First-principles data

We ran DD-PBE0 on HSE06 geometries on As on N's site next to Fe on Ga's site in wurtzite GaN in P63mc (charge +2, spin 5/2, about Cs symmetry, nucleus: Ga with 3 N at 1.89 to 1.90 Å and 1 As at 2.42 Å, 4.0 Å from the atom with the most spin, mean of 2 alike) (remark: a state with opposed spins is lower; not HSE06's ground state; the isotropic part lacks core polarization) and found that its isotropic hyperfine parameter a(⁶⁹Ga) is -14.9 MHz and its ⁶⁹Ga anisotropic hyperfine parameter b (A∥ = a + 2b) is 3.63 MHz.
When Br on O's site in β-Ga2O3 in C2/m (charge +2, spin 1/2, on the O site with 3 Ga at a mean 1.91 Å, about C1 symmetry, nucleus: Ga with 6 O at 1.92 to 2.16 Å, 2.16 Å from the atom with the most spin) is calculated with PBEsol on HSE06 geometries (remark: this charge is never the stable one; the isotropic part lacks core polarization), the isotropic hyperfine parameter a(⁶⁹Ga) is -29.0 MHz and the ⁶⁹Ga anisotropic hyperfine parameter b (A∥ = a + 2b) is 1.55 MHz.